compound & symmetry & case & method & remark & result \\
\hline
Rh3Co4Ti & Pmm2 & - & DFT (PBEsol) & - & volume 12.2 A^3/atom \\
Ag$_{3}$Cu$_{4}$ & R3, No. 146 & - & PET-OMAD-S (machine-learned potential) & - & bulk modulus K 135 GPa \\
Ru$_{4}$Zn$_{2}$GaGe & P4/mmm, No. 123 & neutral gallium vacancy, simulation box of 32 atoms & r2SCAN meta-GGA & - & average nearest-neighbor outward relaxation at the defect site -0.065 angstrom; largest displacement magnitude among host-lattice atoms 0.066 angstrom \\
MgLa4Co & F-43m & Ni substituting for Co, 1 in 4 & r2SCAN meta-GGA & - & density of states within about 0.4 eV of the Fermi energy 1.062 states/eV per atom \\
Sn$_{3}$Ge$_{3}$Se$_{2}$S$_{2}$Te$_{2}$ & Cm, No. 8 & - & DFT (PBEsol) & - & formation energy from the elements -0.29 eV atom⁻¹ \\
ScInGa$_{2}$N$_{4}$ & R-3m, No. 166 & neutral scandium vacancy, 32-atom host supercell, chemical potentials taken from the elemental phases & PET-OMat-S+D3(BJ) (machine-learned potential) & - & formation energy 8.42 eV \\
BaLaTe$_{2}$ & R-3m, No. 166 & - & DFT (PBEsol) & - & formation energy from the elements -1.68 eV atom⁻¹ \\
A15 Mo3Al & Pm-3n & Ti substituting for Mo, 1 in 24 & r2SCAN meta-GGA & - & lattice constant a 4.948 angstrom; average nearest-neighbor distance at the 14-coordinate dopant site 2.876 angstrom; relative change in volume per atom 0.157 % \\
YCuSb$_{2}$ & P4/nmm, No. 129 & - & r2SCAN meta-GGA & - & density of states within about 0.2 eV of the Fermi energy 0.293 states/eV per atom \\
rock-salt argentous fluoride & Fm-3m, No. 225 & (001) face, 7.3-Å-thick slab & r2SCAN meta-GGA & - & electron affinity (EA) 5.15 eV \\
KMnCl$_{3}$ (potassium manganese trichloride) & P4/mbm, No. 127 & (101) face, 8.1-Å-thick slab & DFT (PBEsol) & not the ground state & γ$_{surf}$ 0.16 J/m2 \\
Zr$_{2}$IrCo & Cmcm, No. 63 & - & HSE06 hybrid DFT & - & volume 17.3 A^3/atom \\
BaSr$_{2}$Fe$_{2}$O$_{6}$ & I4/mmm, No. 139 & (101) face, 3.8-Å-thick slab & r2SCAN meta-GGA & not the ground state & γ$_{surf}$ 0.77 J/m2 \\
SrInAlTe$_{4}$ & - & (100) thin film, thickness ≈ 12 Å, indices referred to the ordered cell & optB88-vdW & - & ionization potential 5.56 eV \\
CsCo2P2 & I4/mmm & (100) surface, 3.6 Å film & MACE-MPA-0 (machine-learned potential) & - & γ$_{surf}$ 0.99 J/m2 \\
Ta4W4Mo3 & C2/m & (110) surface, 8.9 Å film & HISS & - & computed electronic band gap 0.00 eV \\